DFT results

Task: estimate the r2SCAN meta-GGA result for VW2TaP4 in C2.
Answer: electrical resistivity at 300 K 18.8 μΩ-cm

Task: estimate the DFT (PBEsol) result for Sn2W in I4/mcm.
Answer: electrical resistivity at 300 K 19.5 μΩ-cm

Q: What does r2SCAN meta-GGA give for ZrSc2N3 in P-3m1?
A: The electrical resistivity at 300 K is 18.4 μΩ-cm.

Q: What does r2SCAN meta-GGA give for NiRh3Mg4 in R-3m?
A: The electrical resistivity at 300 K is 5.1 μΩ-cm.

Task: estimate the DFT (PBEsol) result for FeB-type TiSi in Pnma (-1% (001) biaxial strain).
Answer: electrical resistivity at 300 K 18.9 μΩ-cm
Measurements on unstrained TiSi (Pnma) find a resistivity of 63 μΩ cm (298 K).

Q: What does r2SCAN meta-GGA give for cubic NbC (+2% (110) biaxial strain) (remark: doubtful)?
A: The electrical resistivity at 300 K is 32.0 μΩ-cm.
When unstrained NbC (Fm-3m) is measured, the resistivity is 19 μΩ cm.

Q: What does DFT (PBEsol) give for CdPt2 in P-3m1?
A: The electrical resistivity at 300 K is 6.0 μΩ-cm.

Task: estimate the DFT (PBEsol) result for Zn2ScBaGe2 in P-3m1.
Answer: electrical resistivity at 300 K 38.7 μΩ-cm

Task: estimate the DFT (PBEsol) result for SnTi3 in Pmmn.
Answer: electrical resistivity at 300 K 114.3 μΩ-cm

Task: estimate the DFT (PBEsol) result for GaIr2Zr in I4/mmm (lattice parameters set to TiIr2Ga values).
Answer: electrical resistivity at 300 K 8.7 μΩ-cm

Task: estimate the DFT (PBEsol) result for NbTa2V3C6 in P-3m1.
Answer: electrical resistivity at 300 K 34.1 μΩ-cm

Task: estimate the DFT (PBEsol) result for NiLaSi2 in R3m (lattice parameters set to SrNiSi2 values).
Answer: electrical resistivity at 300 K 40.8 μΩ-cm